Simulation summary

When interstitial F next to interstitial H in CaF2 in Fm-3m (charge 0, atom: Ca with 9 F at 2.29 to 2.85 Å and 1 H at 2.43 Å, 2.4 Å from the defect) is calculated with HSE06 ΔSCF on r²SCAN geometries (remark: such values missed their lab check, which had only other elements), the ΔE_B(Ca 2p) relative to the perfect crystal is 0.24 eV.